We ran HSE06 on r2SCAN geometries on an O atom (neighbours In at 2.10 Å (which has 4 O), In at 2.15 Å (5 O), In at 2.18 Å (5 O), Zn at 2.38 Å (5 O); 2.52 Å from the defect) at interstitial H (charge 0; as H on metal; nearest metals Zn at 1.8 Å, In at 2.1 Å, In at 2.7 Å, Ga at 3.2 Å and In at 3.5 Å) in amorphous InGaZnO4 (cooled at 270 K/ps) (remark: a learned potential made the glass; the structure isn't a minimum in HSE06; this form is never the stable one in HSE06) and found that its s contribution to the local spin moment in the PAW sphere is 0.003 electrons and its p-projected spin density integrated over the atomic PAW sphere is 0.124 electrons. When a Ga atom (neighbours O at 1.85, 1.85, 1.89 and 2.19 Å; H at 1.69 Å; nearest metal Ga at 2.96 Å; 1.69 Å from the defect) at an O vacancy holding one H (charge 0; as H on metal; the missing O was bonded to 3 Ga; nearest metals Ga at 1.9 Å, Ga at 1.9 Å, Ga at 2.0 Å, Ga at 3.1 Å and Ga at 3.6 Å) in amorphous indium-gallium oxide (1:5 In:Ga) is calculated with LAK on r2SCAN geometries (remark: a learned potential made the glass; this form is never the stable one in HSE06), the s contribution to the local spin moment in the PAW sphere is 0.008 electrons, the p-projected spin density integrated over the atomic PAW sphere is 0.010 electrons and the d-projected spin population within the atomic PAW sphere is 0.003 electrons. When an O atom (neighbours Ga at 1.86 Å (which has 5 O), Ga at 1.94 Å (5 O), Zn at 1.99 Å (5 O), Zn at 2.16 Å (5 O); 2.51 Å from the defect) at interstitial H (charge 0; as H on metal; nearest metals Zn at 1.7 Å, Zn at 2.4 Å, Ga at 2.6 Å, Zn at 2.9 Å and Ga at 3.0 Å) in amorphous gallium-zinc oxide (1:1 Ga:Zn) is calculated with HSE06 on r2SCAN geometries (remark: a learned potential made the glass; this form is never the stable one in HSE06), the s contribution to the local spin moment in the PAW sphere is 0.005 electrons and the p-projected spin density integrated over the atomic PAW sphere is 0.081 electrons. When a Ga atom (neighbours O at 1.79, 1.82 and 1.86 Å; nearest metal Ga at 2.72 Å; 1.69 Å from the defect) at an O vacancy holding one H (charge 0; as H on metal; the missing O was bonded to 3 Ga; nearest metals Ga at 1.7 Å, Ga at 2.0 Å, Ga at 2.1 Å, Ga at 3.4 Å and Ga at 3.6 Å) in amorphous In-Ga-Zn oxide (In:Ga:Zn = 1:3:2) is calculated with HSE06 on r2SCAN geometries (remark: a learned potential made the glass; this form is never the stable one in HSE06), the s contribution to the local spin moment in the PAW sphere is 0.043 electrons, the p-projected spin density integrated over the atomic PAW sphere is 0.069 electrons and the d-projected spin population within the atomic PAW sphere is 0.016 electrons. We ran LAK on r2SCAN geometries on a Zn atom (neighbours O at 1.94, 1.94, 2.07 and 2.20 Å; nearest metal Ga at 3.12 Å; 2.19 Å from the defect) at an O vacancy (charge +1; the missing O was bonded to 3 Ga and 1 Zn; nearest metals Ga at 1.6 Å, Zn at 2.2 Å, Ga at 2.5 Å, Ga at 2.5 Å and Ga at 3.2 Å) in amorphous gallium-zinc oxide (5:1 Ga:Zn) (remark: a learned potential made the glass; this form is never the stable one in HSE06) and found that its s contribution to the local spin moment in the PAW sphere is 0.001 electrons, its p-projected spin density integrated over the atomic PAW sphere is 0.001 electrons and its d-projected spin population within the atomic PAW sphere is 0.007 electrons. We ran r2SCAN on an O atom (neighbours Ga at 1.86 Å (which has 3 O), Zn at 2.01 Å (5 O), Zn at 2.05 Å (4 O), Zn at 2.20 Å (4 O); 1.71 Å from the defect) at an O vacancy holding one H (charge 0; as H on metal; the missing O was bonded to 1 Ga and 3 Zn; nearest metals Zn at 1.5 Å, Ga at 2.1 Å, Zn at 2.6 Å, Zn at 3.1 Å and Ga at 3.2 Å) in amorphous oxide with a metal composition of In:Ga:Zn = 1:3:6 (remark: a learned potential made the glass; this form is never the stable one in HSE06) and found that its s contribution to the local spin moment in the PAW sphere is 0.004 electrons and its p-projected spin density integrated over the atomic PAW sphere is 0.084 electrons. When an O atom (neighbours Zn at 1.94 Å (which has 3 O), Zn at 2.02 Å (4 O), Zn at 2.16 Å (5 O), In at 2.24 Å (6 O); 2.77 Å from the defect) at interstitial H (charge 0; as H on metal; nearest metals Zn at 1.7 Å, Zn at 1.7 Å, Zn at 2.6 Å, Zn at 2.8 Å and Zn at 3.1 Å) in amorphous oxide with a metal composition of In:Ga:Zn = 2:1:3 is calculated with HSE06 on r2SCAN geometries (remark: a learned potential made the glass; this form is never the stable one in HSE06), the s contribution to the local spin moment in the PAW sphere is 0.002 electrons and the p-projected spin density integrated over the atomic PAW sphere is 0.111 electrons. We ran LAK on r2SCAN geometries on an H atom (neighbours Zn at 1.77 Å (which has 4 O), Ga at 1.95 Å (4 O); nearest O at 2.10 and 2.25 Å) with the most spin in its sphere at an O vacancy holding two H (charge +1; as two H on metals; the missing O was bonded to 2 Ga and 2 Zn; nearest metals Ga at 2.2 Å, Zn at 2.4 Å, Ga at 2.4 Å, Zn at 2.6 Å and Ga at 3.6 Å) in amorphous Ga-Zn oxide (Ga:Zn = 2:1) (remark: a learned potential made the glass; this form is never the stable one in HSE06) and found that its s contribution to the local spin moment in the PAW sphere is 0.222 electrons.